Within r2SCAN+rVV10, C14H21NO3 in P21 is found to have a CBM effective mass of 12.00 m0.
Within r2SCAN+rVV10, RbTbZnTe$_3$ in Cmcm is found to have a CBM effective mass of 0.51 m0.
K10O3I4 in I4/mmm was studied in r2SCAN+rVV10, where its CBM effective mass equals 0.36 m0.
Within r2SCAN+rVV10, ordered RaTe$_{0.25}$Se$_{0.75}$ in Pmmm is found to have a CBM effective mass of 0.44 m0.
Y$_2$W$_2$O$_9$ in P$\bar{1}$ was studied in r²SCAN, where its CBM effective mass equals 5.00 m0.
CuZn$_2$SeO$_6$ in C2/c was studied in r²SCAN, where its CBM effective mass equals 0.35 m0.
Within r²SCAN, FrAgGeF6 in P312 is found to have a CBM effective mass of 0.59 m0.
KMg$_2$Cl$_5$ in Cmcm was studied in r²SCAN, where its CBM effective mass equals 0.44 m0.
KBS$_4$O$_{14}$ in Cc was studied in r²SCAN, where its CBM effective mass equals 0.79 m0.
RbTlAg$_2$Cl$_6$ in R3 was studied in r2SCAN+rVV10, where its CBM effective mass equals 0.71 m0.
NaAg5F8 in C2 was studied in r²SCAN, where its CBM effective mass equals 9.20 m0.
Within r²SCAN, Ag$_2$GeO$_2$F$_2$ in C2/m is found to have a CBM effective mass of 0.35 m0.
Within r2SCAN+U+rVV10, VCl$_4$ in P$\bar{1}$ is found to have a CBM effective mass of 9.60 m0.
KMoCl$_5$ in C2/c was studied in r2SCAN+U+rVV10, where its CBM effective mass equals 3.90 m0.
Cs2PbBrCl3 in I4mm was studied in r2SCAN+rVV10, where its CBM effective mass equals 0.40 m0.
ULi₂NaSe₄ in #139 was studied in r²SCAN, where its CBM effective mass equals 3.80 m0.
Within r²SCAN, Ba$_4$Ti$_{11}$O$_{26}$ in P1 is found to have a CBM effective mass of 3.40 m0.
RbGdHgTe$_3$ in Cmcm was studied in r2SCAN+rVV10, where its CBM effective mass equals 0.31 m0.
Within r²SCAN, AgTa$_2$O$_6$ in C2/m is found to have a CBM effective mass of 2.30 m0.
MnSO$_4$ in P$\bar{1}$ was studied in r2SCAN+U, where its CBM effective mass equals 1.30 m0.
C$_5$H$_{10}$ClN$_3$ in P2$_1$/c was studied in r2SCAN+rVV10, where its CBM effective mass equals 2.90 m0.
Within r2SCAN+rVV10, K$_2$Na$_2$CeS$_4$ in C2/m is found to have a CBM effective mass of 34.00 m0.
Within r2SCAN+rVV10, CsAg$_3$TiSe$_4$ in P$\bar{4}$3m is found to have a CBM effective mass of 0.49 m0.
Within r2SCAN+rVV10, TlCaTeBr in R3m is found to have a CBM effective mass of 1.30 m0.
Within r2SCAN+rVV10, C$_2$H$_6$Cd$_3$I$_6$N$_2$O$_2$ in Pnnm is found to have a CBM effective mass of 1.80 m0.
Within r²SCAN, SrBe$_2$H$_6$ in C2/m is found to have a CBM effective mass of 0.46 m0.
Mg4NCl5 in C2/m was studied in r2SCAN+rVV10, where its CBM effective mass equals 0.37 m0.
YCrO$_4$ in P2$_1$/c was studied in r2SCAN+U, where its CBM effective mass equals 5.10 m0.
Within r²SCAN, Li2HfZrRh2Ge2 in P-4m2 is found to have a CBM effective mass of 1.70 m0.
Within r²SCAN, CaPt(BO$_3$)$_2$ in R$\bar{3}$ is found to have a CBM effective mass of 2.70 m0.
CaErO(BO3) in Pnma was studied in r²SCAN, where its CBM effective mass equals 0.57 m0.
C$_{20}$H$_{30}$N$_4$O$_{10}$ in P$\bar{1}$ was studied in r2SCAN+rVV10, where its CBM effective mass equals 12.00 m0.